Calculated properties

According to DFT (r2SCAN), intermetallic Ru3Rh (space group #187) has a CIELAB lightness L* of 88, an a* coordinate in CIELAB color space of -1, a CIE b* of -1 and a CIELAB chroma C* of 2. According to DFT (r2SCAN), intermetallic MgGa (space group #88) has a CIELAB lightness L* of 89, an a* coordinate in CIELAB color space of -1, a CIE b* of -2 and a CIELAB chroma C* of 2. At the r2SCAN+rVV10 level, Ac2Rh2I (actinium rhodium iodide) (space group #187) shows a CIELAB lightness L* of 75, an a* coordinate in CIELAB color space of 2, a CIE b* of 3 and a CIELAB chroma C* of 3. According to DFT (r2SCAN), CaYCu2 (space group Amm2) has a CIELAB lightness L* of 83, an a* coordinate in CIELAB color space of 0.00, a CIE b* of 13 and a CIELAB chroma C* of 13. According to DFT (r2SCAN), Ba2Pd6Sb (barium palladium antimonide) (space group #12) has a CIELAB lightness L* of 73, an a* coordinate in CIELAB color space of 1, a CIE b* of 4 and a CIELAB chroma C* of 5. According to DFT (r2SCAN), intermetallic BaMg10Zn2 (space group #69) has a CIELAB lightness L* of 92, an a* coordinate in CIELAB color space of 0.00, a CIE b* of 1 and a CIELAB chroma C* of 1. According to DFT (r2SCAN), PdPt7Bi2Sb2 (palladium platinum bismuth antimonide) (space group #139) has a CIELAB lightness L* of 83, an a* coordinate in CIELAB color space of 3, a CIE b* of 4 and a CIELAB chroma C* of 5. According to DFT (r2SCAN), BaCuP (barium copper phosphide) (space group #187) has a CIELAB lightness L* of 71, an a* coordinate in CIELAB color space of 2, a CIE b* of 8 and a CIELAB chroma C* of 8. At the DFT (r2SCAN) level, Ca2Au3Ga (space group Pmm2) shows a CIELAB lightness L* of 75, an a* coordinate in CIELAB color space of 6, a CIE b* of -5 and a CIELAB chroma C* of 8. At the DFT (r2SCAN) level, intermetallic La2MgZr (space group #123) shows a CIELAB lightness L* of 86, an a* coordinate in CIELAB color space of 1, a CIE b* of 4 and a CIELAB chroma C* of 5. At the DFT (r2SCAN) level, Ni6In2N (nickel indium nitride) (space group #123) shows a CIELAB lightness L* of 73, an a* coordinate in CIELAB color space of 2, a CIE b* of 6 and a CIELAB chroma C* of 6. At the r2SCAN+rVV10 level, Y8As3PTe3 (space group #166) shows a CIELAB lightness L* of 56, an a* coordinate in CIELAB color space of 6, a CIE b* of -10 and a CIELAB chroma C* of 12.